Simulation summary

Calculations on MoHfSi3C5 (P3m1) with AM05 (remark: doubtful: the average over energy may be far from the value at the Fermi level itself, and can even change the other way) yield an electronic DOS in a window of about ±0.2 eV centered on the Fermi energy of 0.371 states/eV per atom.

Calculations on WSnS2Se2 (P-3m1) with r2SCAN+rVV10 yield an electronic DOS in a window of about ±0.2 eV centered on the Fermi energy of 0.233 states/eV per atom.

With LAK, we obtain for ScCaRaSbO6 (F-43m) a formation energy of -2.89 eV/atom.

Calculations on rubidium ferrate (Cmcm) with PBE0 yield a magnetization M of 0.29 Bohr magnetons per atom.

With PBEsol+D3(BJ), we obtain for LaB4C4 (P-6m2) a mean atomic volume of 12.6 Å³/atom.

With rev-vdW-DF2, we obtain for Cu2TeBr6 (R-3) an average electron effective mass of 0.52 m_e.

With MACE-MPA-0+D3(BJ) (machine-learned potential), we obtain for AlPSSe3 (P1) a Voigt–Reuss–Hill shear modulus of 14.18 GPa, a Young's modulus E in the Hill approximation of 36.28 GPa, a Voigt-Reuss-Hill Poisson ratio ν_VRH of 0.279, a vL (polycrystal) of 3.541 km s⁻¹, a S-wave velocity of the polycrystalline material of 1.960 km s⁻¹ and an elastic Debye temperature θD of 223.8 K.

Calculations on ordered RbTe0.75Se0.25 (Pm) (biaxially strained by +3% in the (001) plane) with GLLB-SC yield a hole effective mass (harmonic mean over directions) of 0.892 m_e.